Q: What does r2SCAN meta-GGA give for LiInP2O7 (space group P21) (remark: signs depend on the cell's orientation)?
A: The piezoelectric modulus e14 is 0.15 C m⁻², the piezoelectric modulus e16 is 0.08 C m⁻², the piezoelectric modulus e21 is 0.11 C m⁻², the piezoelectric modulus e22 is -0.04 C m⁻², the piezoelectric modulus e23 is 0.09 C m⁻² and the piezoelectric modulus e25 is -0.02 C m⁻².

Q: What does r²SCAN+U and HSE06 give for Gd5V2O12 (space group C2) (remark: signs depend on the cell's orientation)?
A: The piezoelectric modulus e14 is 0.04 C m⁻², the piezoelectric modulus e16 is -0.07 C m⁻², the piezoelectric modulus e21 is 0.19 C m⁻², the piezoelectric modulus e22 is 1.11 C m⁻², the piezoelectric modulus e23 is 0.42 C m⁻² and the piezoelectric modulus e25 is -0.09 C m⁻².

Q: What does r2SCAN meta-GGA give for RhAsS (space group Pca21) (remark: signs depend on the cell's orientation)?
A: The piezoelectric modulus e15 is -0.16 C m⁻², the piezoelectric modulus e24 is -0.04 C m⁻², the piezoelectric modulus e31 is -0.17 C m⁻², the piezoelectric modulus e32 is 0.10 C m⁻² and the piezoelectric modulus e33 is 0.14 C m⁻².

Task: estimate the r²SCAN+rVV10 and r²SCAN result for MgInGaSe4 (magnesium indium gallium selenide) (space group I-4, #82) (remark: signs depend on the cell's orientation).
Answer: piezoelectric modulus e14 0.16 C m⁻², piezoelectric modulus e15 0.02 C m⁻², piezoelectric modulus e31 -0.02 C m⁻² and piezoelectric modulus e36 0.23 C m⁻²

Task: estimate the r²SCAN+U and HSE06 result for VP2O7 (space group P21, #4) (remark: signs depend on the cell's orientation).
Answer: piezoelectric modulus e34 -0.35 C m⁻² and piezoelectric modulus e36 -0.02 C m⁻²

Task: estimate the r2SCAN meta-GGA result for AgZn2GaO4 (silver zinc gallium oxide) (space group I-42m, #121) (remark: signs depend on the cell's orientation).
Answer: piezoelectric modulus e14 -0.60 C m⁻² and piezoelectric modulus e36 -0.72 C m⁻²

Task: estimate the r2SCAN meta-GGA result for zinc(II) selenide (space group R3m, #160) (remark: signs depend on the cell's orientation).
Answer: piezoelectric modulus e15 -0.03 C m⁻², piezoelectric modulus e22 0.00 C m⁻², piezoelectric modulus e31 -0.05 C m⁻² and piezoelectric modulus e33 0.01 C m⁻²

Q: What does r2SCAN meta-GGA give for Sc4Ti3O12 (space group P1) (remark: signs depend on the cell's orientation)?
A: The piezoelectric modulus e31 is 0.43 C m⁻², the piezoelectric modulus e32 is 0.16 C m⁻², the piezoelectric modulus e33 is 0.66 C m⁻², the piezoelectric modulus e34 is -0.10 C m⁻², the piezoelectric modulus e35 is -0.15 C m⁻² and the piezoelectric modulus e36 is 0.13 C m⁻².

Task: estimate the r2SCAN meta-GGA result for LiHgPO4 (space group P-421m, #113) (remark: signs depend on the cell's orientation).
Answer: piezoelectric modulus e14 -0.18 C m⁻² and piezoelectric modulus e36 -0.14 C m⁻²

Q: What does r2SCAN meta-GGA give for SrZn(AsO4)(OH) (space group P212121) (remark: signs depend on the cell's orientation)?
A: The piezoelectric modulus e14 is -0.26 C m⁻², the piezoelectric modulus e25 is -0.09 C m⁻² and the piezoelectric modulus e36 is -0.19 C m⁻².

Task: estimate the r2SCAN meta-GGA result for LiB6C (space group Amm2, #38) (remark: signs depend on the cell's orientation).
Answer: piezoelectric modulus e15 0.04 C m⁻², piezoelectric modulus e24 -0.30 C m⁻², piezoelectric modulus e31 0.05 C m⁻², piezoelectric modulus e32 -0.23 C m⁻² and piezoelectric modulus e33 0.16 C m⁻²

Q: What does r2SCAN meta-GGA give for La2Bi2Ti3O12 (lanthanum bismuth titanium oxide) (space group Fmm2, #42) (remark: signs depend on the cell's orientation)?
A: The piezoelectric modulus e15 is 4.53 C m⁻², the piezoelectric modulus e24 is -0.33 C m⁻², the piezoelectric modulus e31 is 3.05 C m⁻², the piezoelectric modulus e32 is 1.63 C m⁻² and the piezoelectric modulus e33 is 3.82 C m⁻².